Simulation summary

At the Stillinger-Weber (force field) level, Cd2ZnS3 [P3m1, no. 156] shows an elastic modulus C44 of 34.89 GPa, a Poisson's ratio (Voigt–Reuss–Hill average) of 0.269, a longitudinal sound velocity v_l (polycrystalline) of 5.226 km s⁻¹, a v_t (polycrystal) of 2.937 km s⁻¹ and a Debye temperature from elastic constants of 342.1 K.